When CH$_3$CHI adsorbed on Ru(0001) precovered with 1.3 dmbd per nm² (1.59 nm² cell, dmbd: 2,3-dimethylbutadiene) is calculated with optB88-vdW//rev-vdW-DF2 (remark: the same calculation in rev-vdW-DF2 missed its lab check on clean surfaces; the clean surface's cell may differ in width), the shift in adsorption energy vs. the clean surface (positive if weaker) is 0.05 eV.
When a W–vacancy defect pair (W$_{Hf}$–Vac$_{O}$) in monoclinic HfO$_2$ (charge -1, spin 3/2, on the O site with 3 Hf at a mean 2.08 Å, about C1 symmetry, nucleus: Hf with 7 O at 2.07 to 2.27 Å, 3.51 Å from the atom with the most spin) is calculated with PBEsol on HSE06 geometries, the net spin within the atom's Voronoi cell is 0.018 electrons.
We ran r2SCAN on a Li–N defect pair (Li$_{Ga}$–N$_{O}$) in beta-Ga$_2$O$_3$ (#12) (charge +2, at a 3-fold site of O and a 4-fold site of Ga, C1 symmetry, atom: the defect's Li, with 4 O, 1 N and 1 Ga as neighbours) and found that its highest single-atom vibrational wavenumber with all other atoms frozen is 659 cm-1, its Einstein-oscillator wavenumber ν̃_E for one atom vibrating along its second-stiffest axis in an otherwise rigid lattice is 553 cm-1 and its lowest principal Einstein frequency of the atom with the rest of the lattice held fixed is 283 cm-1.
We ran r2SCAN on C on Si's site with added F near the interface of nitrided SiO2 on the polar faces of 4H-SiC (3.2 Å into the 4H-SiC from interface 1 (4H-SiC Si face (0001), SiO$_2$ nitrided)) (remark: one site in one model; not checked against measurements) and found that its fluorine binding energy (> 0 if bound) relative to the interstitial 7.3 Å within 4H-SiC, E$_F$ at mid-gap of 4H-SiC is 1.94 eV and its energy gained by moving F from an interstitial site 7.3 Å into 4H-SiC to the bound site, E$_F$ at the conduction-band edge of 4H-SiC is 0.71 eV.
When a CaTiO$_3$-based perovskite alloy with 3 Nd on the Ca sublattice and 3 Al on the Ti sublattice per 8 formula units (one special quasirandom structure, stress-free geometry, space group P1, pseudocubic a ≤ b ≤ c, mechanically clamped single domain at 0 K) is calculated with LDA (remark: the same calculation in r2SCAN+rVV10 missed its lab check; the perovskite cell's tilts and polarity may come from its cation order; the cell is polar, so this may be a frozen ferroelectric's response; r2SCAN+rVV10 overestimates undoped CaTiO3's permittivity), the lowest principal static dielectric constant is 35.8, the intermediate principal static dielectric constant is 53.0 and the static dielectric constant κ along the highest-permittivity principal axis is 63.1.
When the band of the antisymmetric C-H stretch of CH3 bonded to Al (2 modes per cell) at the reacting site before the step Cl* + AlMe2* → AlMe2Cl (earlier: AlMe2Cl monomer dissociates at its bond to Cl) on bare Ir(111) (1.0 nm² cell) is calculated with PBEsol, the bond length averaged over the stretching bonds is 1.103 angstrom.
We ran HSE06 on r2SCAN geometries on an O atom (of a hydroxyl; neighbours Ga at 1.83 Å (which has 4 O), In at 2.16 Å (6 O), In at 2.26 Å (7 O); H at 1.110 Å; 1.11 Å from the defect) at interstitial H (charge +1; as a hydroxyl; nearest metals Ga at 2.4 Å, Ga at 2.5 Å, In at 2.6 Å, In at 2.6 Å and In at 2.7 Å) in In-Ga-O in the amorphous phase (In:Ga at. ratio 1:1) (remark: such values missed their lab check; a learned potential made the glass) and found that its C_Q (e²qQ/h) of ¹⁷O is -1.94 MHz and its asymmetry parameter η of the electric field gradient tensor is 0.58.
We ran HSE06-D3(BJ)//r2SCAN+rVV10 on the etch step *InF3 + HF(g) → *InF3-F + H (on 1 O) (HF splitting its H-F bond) on bixbyite-structure In$_2$O$_3$(111) after fluorination, 10.1 F·nm⁻² (at a site with one In that starts bonded to O at 2.09, O at 2.17, O at 2.29, F at 2.11, F at 2.16 and F at 2.24 Å, 1.78 nm² cell) (remark: not checked against measurements; a surface atom is also pulled from its site; the surface has many forms, and lower ones may exist) and found that its energy of the product state with respect to the non-interacting reactants is -0.25 eV.
When an Al-on-As antisite defect (Al$_{As}$) in AlAs (total magnetic moment 0 μB for q = +4 and 1 μB for q = +3) is calculated with r2SCAN (remark: one charge is never the lowest (negative U); one charge would lose its carrier to a band; such values missed their lab check), the reorganisation energy λ for q = +4, starting at the q = +3 equilibrium geometry is 0.44 eV, the S$_{HR}$ in charge state +4, from the geometry of charge state +3 is 21, the ħΩ (charge +4, +4/+3 configuration coordinate) is 19 meV, the reorganisation energy λ for q = +3, starting at the q = +4 equilibrium geometry is 0.42 eV, the S$_{HR}$ in charge state +3, from the geometry of charge state +4 is 24 and the ħΩ (charge +3, +4/+3 configuration coordinate) is 17 meV.
When the aqueous reaction H3PO4 + C6H10O3Si2 (SMILES O[Si](O)(O[SiH3])c1ccccc1) → C6H9O6PSi (SMILES O=P(O)(O)O[Si](O)(O)c1ccccc1) + SiH3(OH) (undissociated molecules at 1 mol/L in pure water, no explicit solvent) is calculated with LC-ωPBE-D3(BJ)/SMD//B3LYP-D4 (remark: checked against only a few measurements), the ΔG at 25 °C is 7.0 kJ/mol.
We ran HSE06 at r2SCAN's lattice on a B–Be defect pair (B$_{Ga}$–Be$_{i}$) in GaN (charge 0, C1 but nearly Cs symmetry, local vibrational mode: the 2nd highest of 13) and found that its ω$_{harm}$ is 1001 cm-1.
We ran RPBE//rev-vdW-DF2 on the reaction CHC* → C2* + H* on Al/Rh-terminated RhAl(110) precovered with 15.8 Al per nm² (1.01 nm² cell) (remark: the surface itself rearranges; an adsorbed state may be short-lived) and found that its transition-state energy relative to the adsorbed reactant is 1.61 eV.